{"compound": "NaCuH2S2", "space_group": "Pccm", "system": "(010) in-plane biaxial strain of +0.5%", "method": "r2SCAN", "longest S bond length in the first coordination shell [Å]": 1.353}